{"compound": "intermetallic ScPdIn", "space_group": "P-62m", "method": "GGA-PBE", "ρ_calc [g/cm³]": 7.45, "decomposition energy ΔEd (compound minus competing phases) [meV/atom]": -21, "E_coh per atom [eV per atom]": 4.12, "electronic DOS g(EF) [per eV per atom]": 0.84}
{"compound": "elpasolite cesium lithium yttrium bromide", "method": "HSE", "computed minimum direct band gap [eV]": 5.28, "observed": "band gap = 5.7 eV"}
{"compound": "F4 Ga2 O10 S3", "space_group": "P1", "method": "r2SCAN+rVV10", "computed minimum direct band gap [eV]": 5.01}
{"compound": "NaPt2AlO6", "space_group": "C2/m", "method": "Slack's formula on r2SCAN+rVV10's elastic constants", "κL (Slack, 300 K) [W/m-K]": 3.3}
{"compound": "intermetallic La12Ru2Ag5", "space_group": "Immm", "method": "r²SCAN", "cell volume per atom [Å³/atom]": 30.2}
{"compound": "Cs2K2RhO4", "space_group": "C2/m", "method": "r²SCAN", "maximum local magnetic moment [μB]": 1.32, "magnetization [T]": 0.00, "E(lowest non-FM order) − E(FM) [meV per magnetic atom]": -6}
{"compound": "VSe4 (vanadium selenide)", "space_group": "C2/c", "method": "r2SCAN+rVV10", "maximum local magnetic moment [μB]": 1.33, "magnetization [T]": 0.09}
{"compound": "C1 N2 Ta6", "space_group": "P-31m", "method": "r²SCAN", "cell volume per atom [Å³/atom]": 13.4}
{"compound": "KNaMn2O4", "space_group": "Pmn21", "method": "r2SCAN+U+rVV10", "E(lowest non-FM order) − E(FM) [meV per magnetic atom]": -62}
{"compound": "F1 Rh1 Te1", "space_group": "P63/mmc", "method": "HSE", "computed energy gap [eV]": 1.55}
{"compound": "LaZrSb (lanthanum zirconium antimonide)", "space_group": "P4/nmm", "method": "r2SCAN+rVV10", "remark": "the magnetic order is undecided", "maximum local magnetic moment [μB]": 0.22, "magnetization [T]": 0.09, "magnitude of the spin polarisation of the Fermi-level density of states [%]": 4, "E(lowest non-FM order) − E(FM) [meV per magnetic atom]": 2}
{"compound": "SnTc2O6", "space_group": "C2/m", "method": "r2SCAN linear response, mean field", "mean-field Néel temperature T_N from linear-response theory [K]": 1331}